First-principles data

the reaction Ru(CH2CHCHCH2)(PhEt)* → Ru(cyclo[C(CH2CH2)CHCHCHCHCH])(CH2CHCHCH2)* + H* on Ru(10-15) precovered with 1.2 PhEt per nm², 1.69 nm² cell, PhEt: ethylbenzene by harmonic transition-state theory on rev-vdW-DF2 (remark: this method missed its lab check on clean surfaces' barriers; the barrier may be too high, as the path starts above the reactants' lowest state; may be too fast, as any rise to the separated fragments isn't counted) -> log10 of the reaction probability per collision from the gas (300 °C, if the layer doesn't block it) 0.0